| Crystal | Space group | Case | Theory | Remark | Result | expt. |
|---|---|---|---|---|---|---|
| tetragonal Nb2MoAu2 | I4/mmm | - | DFT-PBEsol | - | density of states within about 0.2 eV of the Fermi energy 0.545 states/eV per atom; Hill-averaged shear modulus GH 73.48 GPa; modulus of elasticity (Hill average) 197.9 GPa; elastic modulus C11 297.4 GPa; elastic modulus C12 187.4 GPa; elastic modulus C13 165.0 GPa | - |
| B2 TiRu | Pm-3m | - | DFT-PBEsol | - | density of states within about 0.2 eV of the Fermi energy 0.254 states/eV per atom; Fermi velocity averaged over the Fermi surface 7.313 10⁵ m/s | - |
| monoclinic Ti2MoSi2 | C2/m | same cell size and shape as Ti2MoAl2 | DFT-r2SCAN | - | density of states within about 0.2 eV of the Fermi energy 0.952 states/eV per atom; intraband plasma frequency ωp (isotropic average) 3.777 eV; directionally averaged resistivity–mean free path product 11.21 10⁻¹⁶ Ω m² | - |
| hexagonal Ta4Ru3 | P6/mmm | - | HSE12s+SOC | - | density of states within about 0.2 eV of the Fermi energy 0.961 states/eV per atom | - |
| tetragonal YNbSi | P4/nmm | - | DFT-PBEsol | - | density of states within about 0.2 eV of the Fermi energy 1.029 states/eV per atom | - |
| monoclinic Sn7C | Pm | - | OFR2 | - | density of states within about 0.2 eV of the Fermi energy 0.214 states/eV per atom | - |
| orthorhombic Nb5Pt3 | Cmmm | - | optB88-vdW | - | density of states within about 0.2 eV of the Fermi energy 0.790 states/eV per atom | - |
| rhombohedral Sr2FeAgO6 | R-3 | - | rev-vdW-DF2 | - | density of states within about 0.2 eV of the Fermi energy 0.382 states/eV per atom; near-EF spin polarization -12.28 %; largest single-site spin moment (m_max) 2.412 μ_B | - |
| Ta2Ru | P-3m1 | - | rev-vdW-DF2 | - | density of states within about 0.2 eV of the Fermi energy 0.403 states/eV per atom | - |
| tetragonal MgPt2Ga | I4/mmm | - | DFT-HSE06 | - | density of states within about 0.2 eV of the Fermi energy 0.175 states/eV per atom; Fermi velocity averaged over the Fermi surface 13.00 10⁵ m/s; Hill-averaged shear modulus GH 67.86 GPa; modulus of elasticity (Hill average) 179.6 GPa; elastic modulus C11 225.3 GPa; elastic modulus C12 165.2 GPa | - |
| MoPt2-type VPt2 | Immm | under biaxial strain of -0.75% in the (010) plane | DFT-PBEsol | - | density of states within about 0.2 eV of the Fermi energy 0.662 states/eV per atom; Fermi velocity averaged over the Fermi surface 4.841 10⁵ m/s; strain energy 1.876 meV per atom; direction-averaged in-plane stress σip (positive for tension) -2.775 GPa | - |
| L12 TaRh3 | Pm-3m | -2.4% uniaxial strain along [001] | TM | - | density of states within about 0.2 eV of the Fermi energy 0.506 states/eV per atom; Fermi velocity averaged over the Fermi surface 5.350 10⁵ m/s; strain energy 8.947 meV per atom; uniaxial stress (tension positive) -8.062 GPa | - |
| trigonal Nb6CN2 | P312 | - | HSE12 | - | density of states within about 0.2 eV of the Fermi energy 0.233 states/eV per atom; Hill-averaged shear modulus GH 154.9 GPa; modulus of elasticity (Hill average) 393.9 GPa; elastic modulus C11 495.9 GPa; elastic modulus C12 176.1 GPa; elastic modulus C13 182.2 GPa | - |
| tetragonal AuPt2Zn | I-4m2 | under biaxial strain of -1% in the (001) plane | r2SCAN+D3(BJ) | - | density of states within about 0.2 eV of the Fermi energy 0.550 states/eV per atom; Fermi velocity averaged over the Fermi surface 4.622 10⁵ m/s; strain energy 1.255 meV per atom; direction-averaged in-plane stress σip (positive for tension) -1.568 GPa | - |
| tetragonal LuCoIrGe2 | I-4m2 | under biaxial strain of +1.5% in the (001) plane | WC | - | density of states within about 0.2 eV of the Fermi energy 0.549 states/eV per atom | - |
| cubic Rb2NbCl6 | Fm-3m | - | DFT-HSE06 | - | density of states within about 0.2 eV of the Fermi energy 1.092 states/eV per atom | - |
| trigonal Ni2Cu2Ge | P-3m1 | same cell size and shape as Ni2Zn2Ge | DFT-r2SCAN | - | density of states within about 0.2 eV of the Fermi energy 0.563 states/eV per atom; intraband plasma frequency ωp (isotropic average) 5.952 eV; Drude plasma frequency for light polarized in the basal plane 6.145 eV; ωp ∥ c 5.547 eV; directionally averaged resistivity–mean free path product 8.199 10⁻¹⁶ Ω m²; basal-plane ρλ 7.834 10⁻¹⁶ Ω m² | - |
| tetragonal Sc3Al | I4/mmm | same cell size and shape as Sc3Ga | AM05 | - | density of states within about 0.2 eV of the Fermi energy 1.194 states/eV per atom; Fermi velocity averaged over the Fermi surface 1.961 10⁵ m/s | - |
| cubic Mn2FeSi | F-43m | - | rMGGAC | not the ground state; doubtful | density of states within about 0.2 eV of the Fermi energy 0.283 states/eV per atom; Fermi velocity averaged over the Fermi surface 2.949 10⁵ m/s; near-EF spin polarization 19.75 %; largest single-site spin moment (m_max) 3.524 μ_B | - |
| hexagonal TiSe | P63/mmc | uniaxial ε_[0001] = +1%, ε⊥ = 0 | LDA (VWN) | - | density of states within about 0.2 eV of the Fermi energy 0.560 states/eV per atom; Fermi velocity averaged over the Fermi surface 2.467 10⁵ m/s | - |
| Hf2Mo | Cmcm | +2% uniaxial strain along [010] | DFT-r2SCAN | - | density of states within about 0.2 eV of the Fermi energy 1.113 states/eV per atom | - |
| monoclinic CoPt3 | C2/m | under biaxial strain of +3.6% in the (001) plane | PBEsol+SOC | - | density of states within about 0.2 eV of the Fermi energy 1.319 states/eV per atom; largest single-site spin moment (m_max) 2.023 μ_B; maximum absolute site-resolved orbital moment m_orb 0.078 μ_B | unstrained CoPt3 (L1_2 ordered, Pm-3m): ordered moment 1.64 μB (for Co, bulk, chemically ordered, polarized neutron scattering) |
| Sr4CdCuP2As2 | Pm | - | DFT-PBEsol | - | density of states within about 0.2 eV of the Fermi energy 0.411 states/eV per atom; Hill-averaged shear modulus GH 10.07 GPa; modulus of elasticity (Hill average) 27.87 GPa; Poisson's ratio (Voigt–Reuss–Hill average) 0.384; polycrystalline longitudinal elastic wave velocity vl 3.445 km s⁻¹; polycrystalline shear wave velocity 1.497 km s⁻¹ | - |
| Nb2W5 | R-3m | +1% biaxial strain in the (0001) plane | HSE12s | - | density of states within about 0.2 eV of the Fermi energy 0.358 states/eV per atom; strain energy 3.675 meV per atom | - |
| Mg2Ge | P-62m | - | DFT-r2SCAN | - | density of states within about 0.2 eV of the Fermi energy 0.187 states/eV per atom | - |
| rhombohedral Ga2AlBSb4 | R3m | - | DFT-HSE06 | - | density of states within about 0.2 eV of the Fermi energy 0.019 states/eV per atom | - |
| tetragonal MoRh2Zn | P4/mmm | - | rMS-RPBEl | - | density of states within about 0.2 eV of the Fermi energy 0.565 states/eV per atom; Fermi velocity averaged over the Fermi surface 5.650 10⁵ m/s | - |
| hexagonal AlTiSiN | P63mc | - | SCAN+rVV10 | - | density of states within about 0.2 eV of the Fermi energy 0.570 states/eV per atom | - |
| cubic BaSrNb2O6 | Fm-3m | 2.5 GPa | DFT-HSE06 | - | density of states within about 0.2 eV of the Fermi energy 0.203 states/eV per atom | - |
| MgIrRhAl | F-43m | - | rev-vdW-DF2 | - | density of states within about 0.2 eV of the Fermi energy 0.264 states/eV per atom; Fermi velocity averaged over the Fermi surface 9.398 10⁵ m/s; Hill-averaged shear modulus GH 101.7 GPa; modulus of elasticity (Hill average) 257.0 GPa; elastic modulus C11 307.1 GPa; elastic modulus C12 118.2 GPa | - |
| hexagonal Hf2S | P63/mmc | under biaxial strain of -1.5% in the (0001) plane | rSCAN | doubtful | density of states within about 0.2 eV of the Fermi energy 0.469 states/eV per atom | - |
| rhombohedral LaAuZn2 | R3m | - | HSE12s | - | density of states within about 0.2 eV of the Fermi energy 0.789 states/eV per atom; Fermi velocity averaged over the Fermi surface 4.346 10⁵ m/s | - |